Relaxed structures from a DFT study of interstitial H in amorphous In-Ge oxide (In:Ge = 5:1)

They can include metastable forms and reference structures, such as a clean host or a free molecule. Learned potentials proposed many of the starting structures, and made any amorphous part.

A periodic cell (Ge10HIn50O95, charge -1), relaxed in r2SCAN:
156
Lattice="12.8137 0 0 0 12.8137 0 0 0 12.8137" pbc="T T T"
In 1.283 1.54 0.023
O 9.945 2.251 0.01
O 9.613 8.874 0.313
In 3.053 11.095 0.415
O 4.496 3.231 0.616
In 11.079 0.679 0.735
O 4.836 6.515 0.695
O 1.92 6.812 0.696
O 6.33 8.646 0.737
O 8.25 6.437 1.01
In 1.188 4.721 1.12
In 12.532 10.661 1.085
O 0.159 12.78 1.137
O 12.506 2.844 1.184
O 12.767 8.621 1.278
In 4.495 1.29 1.368
O 10.589 11.406 1.469
In 8.236 2.292 1.69
O 4.387 11.943 1.69
In 8.216 8.412 1.841
O 2.434 1.347 1.898
O 6.808 4.211 1.852
O 8.168 10.58 1.92
Ge 5.172 7.858 1.951
In 6.414 11.589 2.021
O 9.509 4.034 2.088
In 4.733 4.631 2.117
O 3.808 9.003 2.059
O 1.758 10.663 2.085
O 6.446 0.881 2.317
Ge 8.208 5.198 2.27
In 1.792 8.242 2.289
O 10.042 1.314 2.627
O 2.687 4.42 2.567
In 11.421 3.093 2.941
O 0.006 4.743 3.025
In 1.168 12.725 3.011
O 4.243 6.601 3.107
O 6.56 7.741 3.066
O 4.646 2.496 3.358
In 9.676 10.967 3.375
In 2.461 2.686 3.599
In 3.706 10.671 3.615
O 12.312 11.567 3.64
O 9.191 8.798 3.681
O 5.796 10.504 3.738
O 7.646 2.429 3.931
O 8.271 5.88 3.856
O 0.496 1.796 3.962
O 0.801 7.357 4.014
Ge 6.041 1.693 4.132
O 2.757 12.383 4.345
Ge 12.804 5.801 4.398
O 11.116 6.27 4.544
O 8.462 12.269 4.469
In 9.296 1.389 4.747
O 5.495 4.885 4.71
O 10.501 3.155 4.816
Ge 4.53 6.372 4.816
O 2.823 9.132 4.793
O 5.468 0.202 4.921
In 7.404 7.985 4.929
In 10.492 8.192 5.234
In 9.53 4.994 5.264
O 10.582 10.372 5.278
Ge 12.005 11.387 5.335
In 6.72 11.366 5.456
O 2.602 2.592 5.707
O 3.077 6.152 5.704
O 5.417 7.625 5.678
O 0.554 4.959 5.845
In 1.057 8.529 5.801
O 11.65 0.163 6.044
In 0.564 1.702 6.044
O 5.953 2.36 5.965
O 8.905 7.081 6.072
In 3.669 0.127 6.211
Ge 6.135 4.084 6.173
O 7.619 9.627 6.209
O 0.511 10.616 6.186
O 7.766 4.562 6.546
O 4.542 10.901 6.513
O 12.017 8.096 6.584
In 3.946 8.865 6.598
In 2.878 4.372 6.712
O 8.945 1.532 6.86
O 1.758 0.316 7.026
O 10.309 4.899 7.29
O 4.976 4.566 7.419
O 2.148 8.19 7.535
O 7.047 11.925 7.532
O 12.372 2.54 7.635
In 12.357 4.675 7.721
In 10.513 0.554 7.868
In 6.631 1.095 8.003
In 0.847 11.581 8.036
In 9.053 3.352 8.084
In 8.695 6.602 8.067
In 8.504 10.185 8.066
O 4.589 0.385 8.214
O 1.851 4.602 8.466
O 9.632 8.392 8.517
In 5.279 11.065 8.535
O 9.997 11.486 8.514
O 6.567 6.815 8.605
O 4.52 8.974 8.605
In 11.697 8.217 8.7
O 7.113 2.874 8.775
O 12.65 6.415 8.813
In 1.887 6.749 9.029
O 12.619 10.028 9.144
O 12.258 12.809 9.081
In 6.189 4.743 9.291
O 8.484 5.013 9.314
O 6.904 9.669 9.322
O 10.044 1.984 9.428
Ge 5.895 8.229 9.408
O 2.405 11.305 9.368
In 0.032 1.95 9.654
O 2.12 1.918 9.888
O 12.136 4.014 10.033
In 3.336 0.258 10.182
O 7.302 0.39 10.173
O 4.774 3.49 10.207
H 12.612 4.839 10.216
In 11.186 11.309 10.317
In 2.76 3.871 10.44
O 3.181 5.946 10.465
O 4.976 11.631 10.538
In 1.423 9.98 10.666
O 1.312 7.882 10.784
O 9.441 10.062 10.835
O 11.227 7.808 10.941
O 5.306 7.748 10.972
In 8.952 1.414 11.123
O 8.41 7.24 11.094
O 6.84 4.955 11.449
In 9.059 5.1 11.363
Ge 9.661 8.416 11.414
Ge 6.181 12.62 11.392
O 12.346 1.671 11.638
O 12.591 10.651 11.8
O 10.074 12.52 11.778
In 5.848 3.105 11.926
O 4.982 0.986 11.963
In 3.326 7.39 11.965
O 2.947 9.483 12.052
O 2.391 12.681 12.062
In 11.454 3.631 12.205
O 1.82 3.531 12.279
In 6.644 6.875 12.334
In 12.777 7.4 12.375
O 7.456 1.995 12.54
O 7.014 11.773 12.679
O 12.385 5.434 12.767
In 9.023 10.972 12.788

A periodic cell (Ge10HIn50O95, charge -1), relaxed in HSE06:
156
Lattice="12.8137 0 0 0 12.8137 0 0 0 12.8137" pbc="T T T"
In 1.282 1.537 0.03
O 9.572 8.887 0.321
In 3.034 11.101 0.395
O 4.513 3.21 0.632
O 4.815 6.515 0.696
O 1.898 6.819 0.692
In 11.073 0.693 0.76
O 6.3 8.625 0.754
O 8.206 6.463 1.034
In 1.182 4.715 1.104
In 12.516 10.677 1.068
O 0.149 12.793 1.142
O 12.494 2.855 1.18
O 12.723 8.631 1.224
In 4.485 1.271 1.377
O 10.584 11.413 1.495
In 8.199 2.304 1.698
O 4.381 11.904 1.668
O 2.441 1.335 1.898
O 6.782 4.225 1.869
In 8.186 8.431 1.852
O 8.154 10.597 1.921
O 9.462 4.054 2.028
Ge 5.162 7.831 1.968
O 1.732 10.628 2.029
In 6.399 11.592 2.019
In 4.707 4.618 2.106
O 3.784 8.948 2.119
In 1.73 8.271 2.236
O 6.407 0.868 2.33
Ge 8.174 5.215 2.271
O 2.667 4.398 2.544
O 10.008 1.357 2.596
In 11.34 3.199 2.855
O 12.788 4.795 2.993
In 1.2 12.719 3.008
O 4.314 6.539 3.124
O 6.547 7.795 3.092
O 4.629 2.491 3.377
In 9.654 10.96 3.38
In 2.458 2.692 3.61
In 3.73 10.606 3.622
O 12.379 11.564 3.645
O 9.169 8.812 3.691
O 5.813 10.542 3.758
O 7.622 2.411 3.909
O 8.271 5.882 3.851
O 0.569 1.749 3.99
O 0.792 7.402 3.995
Ge 6.018 1.695 4.151
O 2.785 12.307 4.327
Ge 12.781 5.849 4.366
O 11.096 6.316 4.511
O 8.495 12.288 4.48
In 9.298 1.429 4.713
O 10.476 3.211 4.731
O 5.54 4.871 4.758
Ge 4.577 6.344 4.837
In 7.402 8.027 4.943
O 2.84 9.136 4.862
O 5.471 0.207 4.954
In 10.487 8.21 5.235
O 10.622 10.371 5.229
In 9.534 5.027 5.26
Ge 12.045 11.378 5.324
In 6.754 11.401 5.466
O 2.588 2.646 5.715
O 3.12 6.118 5.705
O 5.431 7.619 5.691
O 0.525 5.047 5.818
In 1.068 8.509 5.822
O 5.978 2.357 5.969
O 11.715 0.125 6.082
In 0.62 1.678 6.054
O 8.895 7.103 6.072
In 3.677 0.017 6.205
Ge 6.17 4.067 6.206
O 7.646 9.666 6.215
O 0.511 10.586 6.207
O 7.796 4.563 6.544
O 4.573 10.867 6.546
O 12.011 8.105 6.582
In 3.955 8.836 6.627
In 2.934 4.371 6.748
O 9.058 1.568 6.804
O 1.79 0.27 7.014
O 10.317 4.892 7.272
O 5.013 4.554 7.446
O 2.161 8.134 7.543
O 12.447 2.564 7.618
O 7.047 11.953 7.55
In 12.365 4.686 7.668
In 10.515 0.534 7.857
In 0.818 11.576 8.037
In 6.558 1.087 8.066
In 9.064 3.341 8.063
In 8.687 6.588 8.054
In 8.513 10.171 8.082
O 4.563 0.348 8.223
O 1.879 4.616 8.469
O 9.627 8.371 8.512
In 5.309 11.047 8.547
O 9.98 11.487 8.53
O 6.574 6.81 8.627
O 4.539 8.97 8.617
O 7.106 2.881 8.697
In 11.686 8.205 8.696
O 12.631 6.398 8.81
O 12.251 0.006 9.073
In 1.863 6.73 9.05
O 12.587 10.02 9.147
In 6.216 4.732 9.309
O 8.484 5.002 9.296
O 6.909 9.658 9.321
O 10.002 1.957 9.406
Ge 5.901 8.219 9.424
O 2.347 11.296 9.389
In 0.074 1.958 9.627
O 2.154 1.924 9.862
O 12.134 4.001 10.012
H 12.561 4.86 10.138
In 3.305 0.228 10.164
O 7.277 0.437 10.202
O 4.796 3.507 10.237
In 11.177 11.317 10.32
In 2.779 3.866 10.455
O 3.135 5.944 10.504
O 4.978 11.652 10.531
In 1.387 9.963 10.671
O 1.279 7.882 10.781
O 9.448 10.063 10.852
O 5.304 7.739 10.979
O 11.205 7.811 10.955
In 8.969 1.41 11.132
O 8.401 7.244 11.115
In 9.067 5.099 11.347
Ge 9.646 8.42 11.43
Ge 6.172 12.625 11.41
O 6.849 4.952 11.457
O 12.395 1.689 11.603
O 12.587 10.691 11.791
O 10.074 12.516 11.796
O 5.004 0.985 12.008
In 5.859 3.105 11.951
In 3.314 7.391 11.977
O 2.92 9.475 12.056
O 2.407 12.7 12.063
In 11.482 3.618 12.153
O 1.844 3.514 12.288
In 6.633 6.868 12.342
In 12.756 7.375 12.36
O 7.484 2.023 12.554
O 12.394 5.414 12.745
O 7.019 11.77 12.674
O 9.987 2.252 12.785
In 9.024 10.978 12.8
